Computed values

monoclinic Sr<sub>4</sub>SbNBr<sub>2</sub> in #11 | AM05 | effective mass of electrons: 0.23 m_0
Na₂TlPSe₄ in I4̄2m, No. 121 | PBEsol | effective mass of electrons: 0.91 m_0